DFT results

Compound	Symmetry	Case	Theory	Remark	Result	measured
MoTaN	#129	-	AM05	-	density of states within about 0.2 eV of the Fermi level 0.248 states/eV per atom	-
iron palladium	#221	-	PBEsol	not the ground state	density of states within about 0.2 eV of the Fermi level 1.443 states/eV per atom; mean Fermi velocity 2.828 10⁵ m/s; spin polarisation near the Fermi level -83.50 %; largest spin moment on one atom 3.063 μB; energy relative to the CuPt type structure 67.88 meV/atom	FePd (CuAuI type, P4/mmm): ordered moment 2.85 μB (for Fe)
Pd₆GeBi	#166	+3% (0001) biaxial strain	r2SCAN	-	density of states within about 0.2 eV of the Fermi level 0.550 states/eV per atom; mean in-plane stress, positive in tension 6.279 GPa	-
Ga₂Co₃Mn₃	#115	-	revTPSS	-	density of states within about 0.2 eV of the Fermi level 0.794 states/eV per atom; spin polarisation near the Fermi level 2.40 %; largest spin moment on one atom 2.987 μB	-
hcp Re	P63/mmc	-0.8% uniaxial strain along [1-100]	LDA	-	density of states within about 0.2 eV of the Fermi level 0.802 states/eV per atom	-
FeCoCuPb	F-43m	-	PBE	doubtful	density of states within about 0.2 eV of the Fermi level 0.401 states/eV per atom; spin polarisation near the Fermi level -2.09 %	-
In₂Au	#164	-	LAK	-	density of states within about 0.2 eV of the Fermi level 0.329 states/eV per atom; mean Fermi velocity 11.69 10⁵ m/s	-
Sc₂BC₂	#139	-	WC	-	density of states within about 0.2 eV of the Fermi level 0.368 states/eV per atom	-
AlGaNAs	#25	lattice parameters set to GaAlNP values	r2SCAN	-	density of states within about 0.2 eV of the Fermi level 0.108 states/eV per atom	-
VTiC₂	#166	-	PBEsol	-	density of states within about 0.2 eV of the Fermi level 0.408 states/eV per atom; mean Fermi velocity 4.170 10⁵ m/s	-
hafnium nitride	#194	-	optB86b-vdW	-	density of states within about 0.2 eV of the Fermi level 0.383 states/eV per atom; mean Fermi velocity 4.914 10⁵ m/s	-
CeCuBi	F-43m	on the lattice of CePdBi	PBEsol	-	density of states within about 0.2 eV of the Fermi level 2.670 states/eV per atom; mean Fermi velocity 0.921 10⁵ m/s; spin polarisation near the Fermi level 59.93 %; largest spin moment on one atom 0.525 μB	-
PdZrSe₄	#10	-	r2SCAN+rVV10	-	density of states within about 0.2 eV of the Fermi level 0.222 states/eV per atom	-
cubic Cu₅Lu	-	+2% (001) biaxial strain	PBE	-	density of states within about 0.2 eV of the Fermi level 0.520 states/eV per atom	-
γ-MoC	P-6m2	-	PBEsol	-	density of states within about 0.2 eV of the Fermi level 0.217 states/eV per atom; mean Fermi velocity 5.554 10⁵ m/s	-
CuCoGe₂	#31	+0.5% (100) biaxial strain	r2SCAN	-	density of states within about 0.2 eV of the Fermi level 0.369 states/eV per atom	-
tungsten carbide	#160	-3.6% biaxial strain parallel to (0001), zero out-of-plane strain	r2SCAN	-	density of states within about 0.2 eV of the Fermi level 0.345 states/eV per atom; mean Fermi velocity 5.019 10⁵ m/s	-
ordered NbAs₀.₂₅P₀.₇₅	#25	+2% (001) biaxial strain	r2SCAN	-	density of states within about 0.2 eV of the Fermi level 0.134 states/eV per atom; energy relative to the unstrained cell 14.29 meV/atom; mean in-plane stress, positive in tension 7.056 GPa	-
SnSi₂CGe₂	#44	+2.4% biaxial strain parallel to (001), zero out-of-plane strain	PBE	-	density of states within about 0.2 eV of the Fermi level 0.217 states/eV per atom	-
VHfBa₂O₆	#123	-	PBE+U	-	density of states within about 0.2 eV of the Fermi level 0.187 states/eV per atom; spin polarisation near the Fermi level 100 %; largest spin moment on one atom 1.173 μB	-
Zn₂Ca	#74	-	WC	-	density of states within about 0.2 eV of the Fermi level 0.500 states/eV per atom	-
A15 vanadium-gallium	-	-	PBEsol	-	density of states within about 0.2 eV of the Fermi level 1.833 states/eV per atom	-
B₂NAs	#160	-	PBEsol	-	density of states within about 0.2 eV of the Fermi level 0.037 states/eV per atom	-
layered perovskite MoSr₂O₄	#139	external pressure of 4 GPa	PBE	-	density of states within about 0.2 eV of the Fermi level 0.337 states/eV per atom	-